Computed values

[DFT (PBEsol)] Br2Cl4Cs2Si (I4/mmm): formation energy = -1.57 eV/atom
[PBEsol+D3(BJ)] Ca4SSe3 (Cmmm) (remark: doubtful: it includes the strain energy of another functional's geometry): formation energy = -2.15 eV/atom
[DFT-LDA] NOSbTh2 (P3m1): formation energy = -2.32 eV/atom
[HSE06 hybrid DFT] MgPd2Zr (Fm-3m): formation energy = -0.82 eV/atom